compound	space group	theory	remark	energy of mixing from NiFe and NiMn in the P4/mmm structure [meV/atom]
Ni4MnFe3	I4/mmm, #139	PET-OMat-S (machine-learned potential)	doubtful: the cell and its end members may not have kept one structure	19.76